rev-vdW-DF2 predicts that Co(CO)4 adsorbed on the mixed aluminum/cobalt-terminated (110) face of CoAl already covered with 4.4 CO species per square nanometer (simulation cell of 0.91 nm² in the surface plane) (remark: an adsorbed state may be short-lived; it may split as it lands) has a longest C-O bond length within the adsorbate of 1.24 Å. rev-vdW-DF2 predicts that Co(CO)4 adsorbed on Co/Si-terminated CoSi(100) precovered with 12.8 H per nm² (1.17 nm² cell) (remark: the layer rearranges into a higher form than its reference, and a lower one may exist; it may split as it lands) has a longest C-O bond length within the adsorbate of 1.28 Å.